DFT results

| Formula | Case | Method | Remark | Result |
|---|---|---|---|---|
| cubic diamond (carbon) | defect pair of Mg on a lattice site and O on a lattice site, charge +1, spin 3/2, about Cs symmetry, nucleus: C with 3 C at 1.47 to 1.51 Å and 1 Mg at 1.87 Å, 3.27 Å from the atom with the most spin, mean of 2 alike | r²SCAN on HSE06 geometries | the ground state is unsure; in a test radical the isotropic part was over 25% off the all-electron value | carbon-13 contact hyperfine coupling 28.7 MHz; b(¹³C) (where A∥ = a + 2b) 18.5 MHz |
| 4H-silicon carbide | defect pair of B on the C site and Ga on the Si site, 4H polytype, charge -1, spin 1/2, on the hexagonal site of Si and the quasi-cubic site of C, about Cs symmetry, nucleus: C with 4 Si at 1.87 to 1.90 Å, 2.99 Å from the atom with the most spin, mean of 2 alike | PBEsol on HSE06 geometries | - | carbon-13 contact hyperfine coupling 11.8 MHz; b(¹³C) (where A∥ = a + 2b) 5.82 MHz; net spin within the atom's Voronoi cell 0.054 electrons |